Calculated properties

Crystal & System & Functional & Remark & Result \\
\hline
chlorinated monoclinic HfO2(-111) surface with 2.3 terminal and 6.9 bridging Cl atoms per nm² & reaction Cl* + RuO4 → RuO4Cl* (bound by one of its O in the place of that Cl), lateral cell area 1.31 nm², under 10 Pa of gas & transition-state theory on ωB97M-V//r2SCAN+rVV10 & r2SCAN+rVV10 missed its lab check on sticking probabilities; includes the strain of a crowded layer & Arrhenius activation energy of the surface reaction starting from the adsorbed state at 250 °C 1.41 eV; base-10 logarithm of the unimolecular rate constant from the adsorbed state in s⁻¹ at 250 °C -2.6; log10 of forward reaction events per site per second at 250 °C, disregarding the reverse reaction -10.8 \\
Cu(111) (clean surface) & reaction HfCl4 → HfCl3* + Cl* at a full inhibitor layer of p-toluidine (bound by toluidine → C7H8N* + ½ H2; 4.0 per nm²), in-plane cell area 1.48 nm² & optB88-vdW//r2SCAN+rVV10 & not checked against measurements; the inhibitors move aside, over an unknown barrier & E(adsorbed products) − E(separated reactants) -0.19 eV \\
clean (100) surface of TiN & reaction Mn(EtCp)2 → C14H17Mn* + H* (by C-H scission, on the surface's metal atoms; Mn(EtCp)2 = bis(ethylcyclopentadienyl)manganese), lateral cell area 1.16 nm², under 10 Pa of gas & transition-state theory on r2SCAN+rVV10 & this method missed its lab check on sticking probabilities; assumes that the H is carried off; crowded by its periodic images; the adsorbed molecule has a nearly broken bond; the gas's spin state is unsure; the product is barely a minimum; with estimated vibrations & log10 of the net rate per site in s⁻¹ at 150 °C, for this reaction in the absence of competing ones 4.2; log10 of the net rate per site in s⁻¹ at 250 °C, for this reaction in the absence of competing ones 4.2; log10 of the net rate per site in s⁻¹ at 350 °C, for this reaction in the absence of competing ones 4.1; log10 of the net rate per site in s⁻¹ at 450 °C, for this reaction in the absence of competing ones 4.0 \\
α-cristobalite SiO2(101) with 4.9 Cl per nm² & reaction RuCp2 → Ru(C5H5)* + C5H5* (opening one of the surface's Si-O bonds; RuCp2 = bis(cyclopentadienyl)ruthenium), 1.63 nm² cell & HSE06-D3(BJ)//r2SCAN+rVV10 & not checked against measurements; other bonds change too & E(adsorbed products) − E(separated reactants) 5.23 eV \\
W(110) (clean surface) & reaction [C4H9S]* + Ru(tmm)(CO)3 → [C4H9S]Ru(tmm)(CO)2* + CO (Ru(tmm)(CO)3 = tricarbonyl(trimethylenemethane)ruthenium) at a full inhibitor layer of butanethiol (bound by BuSH → C4H9S* + ½ H2; 6.1 per nm²), less one molecule per cell,, in-plane cell area 1.48 nm² & optB88-vdW//r2SCAN+rVV10 & not checked against measurements; from a constrained structure, not a true saddle; the reference layer relaxed to a lower form; the top may be a constrained point on the way into the layer & transition-state energy referenced to the reactants at infinite separation 1.61 eV \\
(0001) face of ruthenium with atomic oxygen adsorbed in one of every four hcp hollows (2×2 periodicity) & bis(ethylcyclopentadienyl)ruthenium adsorbed on a full inhibitor layer of (dimethylamino)trimethylsilane (bound by SiMe3(NMe2) → SiC3H9* + C2H6N*; 1.1 per nm²), in-plane cell area 1.76 nm² & r2SCAN+rVV10 & not checked against measurements & molecular adsorption energy, E(surface + molecule) − E(surface) − E(molecule) -1.00 eV \\
a-TiO2 (4.1 OH/nm²) & reaction O-H* + TiCl4 → O-TiCl3* + HCl at a full inhibitor layer of acetylacetone (enol) (bound by Hacac + OH* → C5H7O2* + H2O; 2.0 per nm²), in-plane cell area 1.46 nm² & HSE06-D3(BJ)//r2SCAN+rVV10 & not checked against measurements; one patch of a glass that a learned potential made & net reaction energy with reactants and products at infinite separation -0.48 eV \\
Mo(110) (clean surface) & reaction C5H13O2Si* + H2 → C5H14O2Si + H* at a full inhibitor layer of trimethoxy(propyl)silane (bound by Si(nPr)(OMe)3 → SiC5H13O2* + CH2O* + ½ H2; 2.0 per nm²), lateral cell area 1.54 nm², under 10 Pa of gas & transition-state theory on r2SCAN+rVV10 & this method missed its lab check on layers' densities and losses; a lower path may exist; an unconfirmed saddle; the saddle may be that of another motion; with estimated vibrations & Arrhenius activation energy of the surface reaction starting from the adsorbed state at 250 °C 1.07 eV; log10(ν / s⁻¹) of the reaction out of the adsorbed state at 250 °C 10.3; base-10 logarithm of the unimolecular rate constant from the adsorbed state in s⁻¹ at 250 °C -0.1; log10 of the reverse rate constant in s⁻¹ at 250 °C -1.9; log10 of the reactive sticking coefficient at 250 °C -11.8 \\
β-Si3N4(0001) surface terminated with 6.0 OH nm⁻² and 6.0 NH nm⁻² & reaction O-H* + Mo(PhEt)2 → O-Mo(PhEt)(PhEt·H)* (Mo(PhEt)2 = bis(ethylbenzene)molybdenum), in-plane cell area 1.50 nm² & r2SCAN+rVV10 & the slab has a lower form & Bader net atomic charge of the reacting O at the saddle point -1.58 e; Bader net atomic charge of the reacting H at the saddle point 0.09 e; Bader net atomic charge of the reacting Mo at the saddle point 1.24 e; Bader net atomic charge of the reacting C at the saddle point -0.02 e \\
a-Al2O3 (7.2 OH/nm²) & reaction O-H* + InMe3 → O-InMe2* + CH4 (InMe3 = trimethylindium) at a full inhibitor layer of aniline (bound by aniline + OH* → C6H6N* + H2O; 4.5 per nm²), lateral cell area 1.11 nm², under 10 Pa of gas & transition-state theory on optB88-vdW//r2SCAN+rVV10 & not checked against measurements; one patch of a glass that a learned potential made; the slab has a lower form; with estimated vibrations & log10 of the net rate per site in s⁻¹ at 150 °C, for this reaction in the absence of competing ones -15.1; log10 of the net rate per site in s⁻¹ at 250 °C, for this reaction in the absence of competing ones -12.8; log10 of the net rate per site in s⁻¹ at 350 °C, for this reaction in the absence of competing ones -11.3 \\
clean (111) face of CoSi2 exposing a Si-Co-Si triple layer & reaction MoCl5 → MoCl4* + Cl*, lateral cell area 1.10 nm², under 10 Pa of gas & transition-state theory on optB88-vdW//r2SCAN+rVV10 & r2SCAN+rVV10 missed its lab check on sticking probabilities; a lower, reacted state exists; the product can fall back, so it assumes a further step that takes 1 s & log10 of the net rate per site in s⁻¹ at 150 °C, for this reaction in the absence of competing ones 2.6; log10 of the net rate per site in s⁻¹ at 250 °C, for this reaction in the absence of competing ones 2.1; log10 of the net rate per site in s⁻¹ at 350 °C, for this reaction in the absence of competing ones 1.8; log10 of the net rate per site in s⁻¹ at 450 °C, for this reaction in the absence of competing ones 1.5 \\